DFT results

a non-defective Al-O bond near the SiO2-on-Al0.25Ga0.75N interface (polar faces) (0.1 Å into the amorphous SiO2 from interface 1, the metal face, (0001), of Al0.25Ga0.75N against SiO2, total charge 0, reaction: Al-O + H2 → Al-H + H-O) was studied in r²SCAN+rVV10 (remark: one path at one site in one model; not checked against measurements), where its transition-state energy relative to the isolated neutral site and gas-phase H2 equals 0.67 eV and its FS energy referenced to the separated reactants, neutral site and gas-phase H2 equals 0.61 eV.

Within DFT (r2SCAN), O-vacancy defect near the interface of an amorphous La2O3 film on amorphous SiO2 (2.4 Å into the amorphous La2O3 from interface 1, total charge 0, reaction: the O vacancy + H2 → 2 H on its cations) (remark: one path at one site in one model; a doubtful saddle; no saddle lies above both ends; a lower spin state wasn't relaxed; not checked against measurements) is found to have a transition-state energy relative to the isolated neutral site and gas-phase H2 of 0.14 eV.

Within DFT (r2SCAN), an O vacancy near the SiO2/GaN interface, polar faces of GaN (1.2 Å into the amorphous SiO2 from interface 1, the Ga face, (0001), of GaN against SiO2, total charge 0, reaction: the O vacancy + H2 → 2 H on its cations) (remark: one path at one site in one model; more than one step, with one saddle converged; not checked against measurements) is found to have a transition-state energy relative to the isolated neutral site and gas-phase H2 of 1.46 eV.